* Y₃ScIn₂N₆ in Pmmm: DFT-LDA (remark: doubtful: it includes the strain energy of another functional's geometry) mixing enthalpy with respect to Pmmm YScN₂ and Pmmm YInN₂ 25.01 meV/atom